cubic Te [Pm3̄m]
functional: rSCAN
density of states within about 0.2 eV of the Fermi level: 0.562 states/eV per atom
mean Fermi velocity: 15.66 10⁵ m/s

rhombohedral lead iron zirconium oxide PbFe₂ZrO₆ [R3]
functional: GGA-PBE
largest spin moment on one atom: 3.913 μB